DFT results

r2SCAN+rVV10 predicts that the reaction Ru(chd)(CO)3 → C9H7O3Ru* + H* (by C-H scission; Ru(chd)(CO)3 = tricarbonyl(1,3-cyclohexadiene)ruthenium) on clean Ru(0001) surface (lateral cell area: 1.01 nm²) has a Bader charge on the reacting C atom in the transition state of -0.24 e and a Bader charge on the reacting H atom in the transition state of 0.01 e.
r2SCAN+rVV10 gives the etch step CHF3(g) → CHF2 (on 1 Cu) + F (on 3 Cu) (CHF3 breaking its C-F bond) on clean Cu(100) surface (lateral cell area of 1.01 nm²) a Bader charge on the reacting C atom in the transition state of 1.47 e and a Bader charge on the reacting F atom in the transition state of -0.70 e.
r2SCAN+rVV10 gives the reaction Hf(NMe2)4 → C8H23HfN4* + H* (by C-H scission; Hf(NMe2)4 = tetrakis(dimethylamido)hafnium) at a full inhibitor layer of acetylacetone (enol) (bound by Hacac → C5H7O2* + ½ H2; 2.4 per nm²), less one molecule per cell, on bare Pt(111) (1.67 nm² cell) a Bader charge on the reacting C atom in the transition state of 0.61 e and a Bader charge on the reacting H atom in the transition state of -0.03 e.
r2SCAN+rVV10 gives the reaction SiMe3(NMe2) → C5H14NSi* + H* (by C-H scission; SiMe3(NMe2) = (dimethylamino)trimethylsilane) on clean Ir(111) surface (lateral cell area: 1.02 nm²) a Bader charge on the reacting C atom in the transition state of -0.91 e and a Bader charge on the reacting H atom in the transition state of 0.08 e.
r2SCAN+rVV10 predicts that the reaction Ru(EtCp)2 → C14H17Ru* + H* (by C-H scission, on the surface's metal atoms; Ru(EtCp)2 = bis(ethylcyclopentadienyl)ruthenium) at a full inhibitor layer of butanal (bound by butanal → C4H7O* + ½ H2; 5.6 per nm²), less one molecule per cell, on TiN (100), bare (lateral cell area: 1.78 nm²) (remark: an unconfirmed saddle) has a Bader charge on the reacting C atom in the transition state of -0.29 e and a Bader charge on the reacting H atom in the transition state of -0.19 e.
r2SCAN+rVV10 gives the reaction Ru(EtCp)2 → C14H17Ru* + H* (by C-H scission; Ru(EtCp)2 = bis(ethylcyclopentadienyl)ruthenium) on bare WC(0001), ending in W (0.88 nm² cell) (remark: crowded by its periodic images) a Bader charge on the reacting C atom in the transition state of -0.54 e and a Bader charge on the reacting H atom in the transition state of -0.10 e.
r2SCAN+rVV10 gives the reaction MoCp2H2 → C10H11Mo* + H* (by C-H scission; MoCp2H2 = bis(cyclopentadienyl)dihydridomolybdenum) on clean Co(0001) surface (lateral cell area: 0.84 nm²) a Bader charge on the reacting C atom in the transition state of -0.31 e and a Bader charge on the reacting H atom in the transition state of -0.09 e.
r2SCAN+rVV10 gives the reaction Me* → CH2* + H* (ligand's decomposition on a metal; following CH4 → Me* + H) on Mo(110) clean surface (1.12 nm² slab cell) a Bader charge on the reacting C atom in the transition state of -0.69 e and a Bader charge on the reacting H atom in the transition state of -0.21 e.
r2SCAN+rVV10 predicts that the reaction AcOH → C2H3O2* + H* (by C-H scission; AcOH = acetic acid) on clean W(110) surface (lateral cell area: 1.13 nm²) has a Bader charge on the reacting C atom in the transition state of -0.13 e and a Bader charge on the reacting H atom in the transition state of -0.18 e.
r2SCAN+rVV10 predicts that the reaction [C4H10O2Si]H* + RuO4 → [C4H10O2Si]ORuO2(OH)* at a full inhibitor layer of butyltrihydroxysilane (bound by Si(nBu)(OH)3 + H* → SiC4H11O2* + H2O; 2.8 per nm²), less one molecule per cell, on amorphous SiO₂ with 4.1 OH/nm² (lateral cell area: 1.45 nm²) (remark: an unconfirmed saddle; one patch of a glass that a learned potential made; the slab has a lower form) has a Bader charge on the reacting C atom in the transition state of -0.09 e and a Bader charge on the reacting H atom in the transition state of 0.40 e.
r2SCAN+rVV10 gives the etch step (*C)2SiF2 + HF(g) → (*C)SiF3 + *CH (HF breaking the Si-C back bond; once the site has reacted with 1 HF) on 4H-SiC(0001) slab whose top-layer Si atoms are each capped with a single H (periodic slab with a lateral area of 0.98 nm²) (remark: on the hexagonally stacked one of this polytype's two terraces; charges from the smooth valence density) a Bader charge on the reacting C in the TS of -2.50 e, a Bader charge on the reacting Si in the TS of 2.99 e, a Bader charge on the reacting F in the TS of -0.78 e and a Bader charge on the reacting H in the TS of 0.53 e.
r2SCAN+rVV10 predicts that the reaction Et* + H* → C2H6 (ligand's removal by adsorbed hydrogen; following C2H6 → Et* + H*) on Rh(111) clean surface (0.99 nm² slab cell) (remark: r2SCAN+rVV10's magnetism here may be an artefact) has a Bader charge on the reacting C atom in the transition state of -0.12 e and a Bader charge on the reacting H atom in the transition state of 0.01 e.